Calculated properties

C at the Σ17 (530)[001] symmetric tilt grain boundary in bcc Mo, one solute atom per 0.87 nm²
functional: DFT-PBEsol
remark: only its sign in r2SCAN was checked against measurements
effect of solute on work of separation, per solute atom, Rice-Wang (positive = cohesion-enhancing, negative = embrittling), ground-state solute site on either fracture surface: -0.26 eV

amorphous In-Ga oxide (In:Ga = 1:2), O atom (bonded to 1 In and 3 Ga at 1.91 to 2.36 Å), defect-free, quenched sample 1
functional: DFT-r2SCAN
remark: such values missed their lab check; a learned potential made the glass
NQCC C_Q for ¹⁷O: 4.83 MHz
quadrupolar asymmetry: 0.30

reaction Al(C2H5)2(EtCp)* → Al(C2H5)(EtCp)* + C2H5* on Al-terminated RuAl(100)
functional: optB88-vdW//rev-vdW-DF2
remark: the same calculation in rev-vdW-DF2 missed its lab check
activation barrier relative to the adsorbed reactant: 0.67 eV
transition-state energy referenced to the vapour-phase reactant: -1.17 eV

hydrogen-terminated Si(001)-2×1 surface, in-plane strain −1.5% (positive = tensile), reaction GeH4(g) + H* → GeH3* + H2(g) (exchange with a surface group; the molecule's Ge atom gives one of its own H atoms to the leaving group, and takes the surface's) at a surface Si atom, 2.29 nm² simulation cell
functional: r2SCAN+rVV10
remark: not checked against measurements; a lower path may exist
activation barrier from the adsorbed state: 2.09 eV
apparent activation energy (TS relative to the separated reactants): 1.92 eV
activation energy of the reverse reaction starting from the adsorbed products: 2.23 eV
overall reaction barrier, maximum energy rise from any state to a subsequent state, including product desorption: 2.09 eV

clean ruthenium (0001) surface, reaction Ti(NMe2)4 → Ti(NMe2)3* + NMe2* (Ti(NMe2)4 = tetrakis(dimethylamido)titanium) at a full inhibitor layer of butanethiol (bound by BuSH → C4H9S* + ½ H2; 5.7 per nm²), less one molecule per cell,, surface cell area 1.57 nm², p = 10 Pa
functional: transition-state theory on r2SCAN+rVV10
remark: not checked against measurements; from a constrained structure, not a true saddle; the final products' energy is unknown; with estimated vibrations
log10 of the net rate per site in s⁻¹ at 150 °C, ignoring competing reactions: -59.8
log10 of the net rate per site in s⁻¹ at 250 °C, ignoring competing reactions: -49.7
log10 of the net rate per site in s⁻¹ at 350 °C, ignoring competing reactions: -42.8

clean C54-TiSi2(001), S atom (bonded to 2 H, and to Ti of the surface) of intact adsorbed H2S, adsorption density 0.64 nm⁻²
functional: r2SCAN on r2SCAN+rVV10 geometries
remark: the thin slab distorts; the surface is metastable, as it has a lower form; at best metastable, as a reacted form is lower
ground-state QTAIM charge of S: -0.05 e
Bader charge on core-ionised S, counting the hole's positive charge: -0.22 e
Bader electrons gained by the adsorbate upon core-hole creation (overestimates the charge transfer): 0.73

cubic SnLu3C (No. 221), after r2SCAN structural relaxation
functional: r2SCAN + Boltzmann transport with a constant mean free path
remark: this method missed its lab check
low-field Hall coefficient R0 at T = 295 K: -6.42 ×10⁻¹⁰ m³/C

Al2O3 on (110) In0.5Ga0.5As, As atom (bonded to 1 Al at 2.45 Å, 2 Ga at 2.57 Å and 1 In at 2.67 Å; 0.7 Å into the In0.5Ga0.5As from the interface) in a stack
functional: HSE06 ΔSCF
remark: atoms' shifts narrowly missed their lab check; one small model of the interface; the alloy is an ordered stand-in
As 3d BE shift (reference: mean peak position inside the In0.5Ga0.5As): 0.28 eV